crystal & space group & system & functional & remark & result \\
\hline
Pt$_3$Be$_2$Zn(001) surface & P4/mmm & - & DFT (r2SCAN) & on (001), S next to Zn, H to Pt & activation barrier E$_a$ for H$_2$S(ads) dissociation calculated with the r2SCAN functional 0.20 eV; r2SCAN dissociative adsorption energy of H$_2$S (adjacent fragments) -1.79 eV; r2SCAN transition-state energy for H$_2$S dissociation -0.206 eV \\
LiPd$_7$(111) surface & Fm$\bar{3}$m & - & DFT (r2SCAN) & on the LiPd3 side of (111), next to Pd & activation barrier E$_a$ for H$_2$S(ads) dissociation calculated with the r2SCAN functional 0.02 eV; r2SCAN dissociative adsorption energy of H$_2$S (adjacent fragments) -1.91 eV; r2SCAN transition-state energy for H$_2$S dissociation -0.795 eV \\
Sc$_2$Pt$_3$Si$_5$(010) surface & Cmc2$_1$ & - & DFT (r2SCAN) & on (010), S next to Sc, H to Sc and Si & activation barrier E$_a$ for H$_2$S(ads) dissociation calculated with the r2SCAN functional 0.25 eV; r2SCAN dissociative adsorption energy of H$_2$S (adjacent fragments) -0.63 eV; r2SCAN transition-state energy for H$_2$S dissociation -0.249 eV \\
Er$_5$Pd$_2$Te(001) surface & I4/mcm & - & DFT (r2SCAN) & on (001), nearest to Er & activation barrier E$_a$ for H$_2$S(ads) dissociation calculated with the r2SCAN functional 0.21 eV; r2SCAN transition-state energy for H$_2$S dissociation -0.553 eV \\
ZrAl3-type Pd$_3$In(114) surface & - & - & DFT (r2SCAN) & on (114), next to Pd & activation barrier E$_a$ for H$_2$S(ads) dissociation calculated with the r2SCAN functional 0.15 eV; r2SCAN dissociative adsorption energy of H$_2$S (adjacent fragments) -1.24 eV; r2SCAN transition-state energy for H$_2$S dissociation -0.658 eV \\
half-Heusler yttrium palladium bismuthide(100) surface & F$\bar{4}$3m & - & DFT (r2SCAN) & on (100), S next to Pd and Y, H to Pd & activation barrier E$_a$ for H$_2$S(ads) dissociation calculated with the r2SCAN functional 0.09 eV; r2SCAN dissociative adsorption energy of H$_2$S (adjacent fragments) -1.10 eV \\
PrNiB$_4$(111) surface & I4/mmm & - & DFT (r2SCAN) & on (111), S next to Pr, H to Ni and Pr & activation barrier E$_a$ for H$_2$S(ads) dissociation calculated with the r2SCAN functional 0.07 eV; r2SCAN dissociative adsorption energy of H$_2$S (adjacent fragments) -1.03 eV; r2SCAN transition-state energy for H$_2$S dissociation -0.576 eV \\
La2Pt3GaSi4 & Ibam & (101) surface & DFT (r2SCAN) & on (101), S next to La, H to La and Pt & activation barrier E$_a$ for H$_2$S(ads) dissociation calculated with the r2SCAN functional 0.09 eV; r2SCAN transition-state energy for H$_2$S dissociation -0.546 eV \\